rhombohedral NiSiTa (No. 166) by MACE-MPA-0 (machine-learned potential) => mean atomic volume 15.3 A^3/atom
Ni7In3 (C2/m) by HSE06 => electronic density of states near the Fermi level (within about 0.2 eV) 0.317 states/eV per atom
L12 Rh3Ta(111) surface (No. 221), thickness t = 17.8 Å by vdW-DF3-opt1 (remark: doubtful: it includes the strain energy of another functional's geometry) => γ_surf 2.80 J/m^2
Ba2TaS2Se2 (I4/mmm), (100) surface, 9.5 Å film by rev-vdW-DF2 (remark: doubtful: it includes the strain energy of another functional's geometry) => γ_surf 0.66 J/m^2